At the LAK on r2SCAN geometries level, an In atom (bonded to 5 O at 2.06 to 2.51 Å) in InGaZnO4 (amorphous) (undefected host, quenched structure no. 4) (remark: such values missed their lab check, which had only other elements; a learned potential made the glass) shows a quadrupole coupling C_Q of ¹¹⁵In of 288 MHz.